First-principles data

According to DD-r2SCAN, Cr replacing Si (Cr(Si)) in quartz (silica) (space group No. 154) (in its lowest form at each charge) (remark: the supercell may bias an open shell's anisotropy; not checked against measurements) has a strain derivative of the defect formation energy, dE_f/dε, for biaxial tension in the (001) plane, q = -1, EF at the VBM of -88 meV/%, a rate of change of the formation energy with uniaxial-stress tensile strain along [100], q = -1, Fermi energy at the valence band edge, lowest value over orientations of -56 meV/% and a maximum strain derivative of the defect formation energy over orientations, uniaxial tension along [100], charge state -1, Fermi level at the VBM of 0 meV/%.
At the r2SCAN level, a Ga atom (with a share of the trapped electrons; neighbours O at 1.90, 1.90 and 1.93 Å; nearest metal Ga at 2.44 Å; 1.62 Å from the defect) at an O vacancy (charge 0; the missing O was bonded to 2 Ga and 1 Zn; nearest metals Ga at 1.5 Å, Ga at 1.6 Å, Zn at 1.9 Å, Zn at 3.1 Å and Ga at 3.7 Å) in a-InGaZnO₄ (low density, 5.24 g/cc) (remark: a learned potential made the glass) shows a sphere-projected s population difference for the same atom (defective minus defect-free) of 0.09.